Computed values

formula & space group & system & theory & result & experimental value \\
\hline
Mg₃Fe₂₀B₆ & No. 225 & - & r²SCAN & bulk modulus 178 GPa & - \\
Sr₃Sc₄O₉ & No. 146 & (101̄7) surface & r²SCAN & surface energy 1.21 J/m2 & - \\
Rb3Te2S & P-62m & - & r²SCAN+rVV10 & magnetic moment 0.00 μB/atom & - \\
Fe₃(PO₄)₂·8H₂O & No. 12 & - & r²SCAN+U+rVV10 & density 2.79 g/cm³; energy above competing phases -2 meV/atom & density = 2.68 g/cm³ \\